Simulation summary

Calculations on the aqueous cleavage of the Si-O bond of Si(C(CH3)3)(OH)2-OSiH3 (a cluster model of a low-k film or a silane's monolayer) by water (helped by H3PO4) (microsolvated by 3 extra waters, 1 mol/L etchant, associative route) with B3LYP-D4/C-PCM (remark: this method missed its lab check) yield a Gibbs energy rise at 25 °C (between the two points that set ωB97M-V's barrier) of 117.4 kJ/mol.
Calculations on F⁻ attack on a Sn(OH)3-OSn(OH)3 cluster representing SnO2 with Sn–O bond rupture in aqueous medium (pathway with the entering group first bound to the metal, at 1 M etchant with 6 more explicit waters) with B3LYP-D4/C-PCM (remark: this method missed its lab check; rough, as its top isn't a saddle; the metal has fewer neighbors than in many solids, so may react far more easily than its film; the metal may hold too few waters; ωB97M-V's barriers on metals are below measured ones; forms with a further bridge, which can be much lower, were left out) yield a Gibbs energy rise at 25 °C (between the two points that set ωB97M-V's barrier) of 43.8 kJ/mol.